Task: estimate the r2SCAN + T-matrix result for a gadolinium atom occupying a silicon lattice site in 4H-SiC (4H polytype, quasicubic silicon site, -1 charge state) (remark: not checked against measurements; the defect's scattering is probably a little low; a weak resonance can come from the cell's size).
Answer: ν_res for phonon scattering 3.1 THz